RPBE predicts that an ordered alloy with Sn on 1 of 16 Ge sites in Ge (space group Fd-3m, No. 227) (neutral Ge15Sn cell of symmetry F-43m, in shear on (111) along [11-2], other stresses relaxed) has a τ_true(γ = 1.4%) of 0.46 GPa, a τ_true(γ = 3.5%) of 1.11 GPa, a τ_true(γ = 7%) of 2.12 GPa, a τ_true(γ = 10.5%) of 3.00 GPa, a τ_true(γ = 14%) of 3.72 GPa and a τ_true(γ = 17.5%) of 4.23 GPa.